Compound & Space group & Method & V/N [A^3/atom] \\
\hline
NaGaOS & P3m1 & DFT (PBE) & 18.0 \\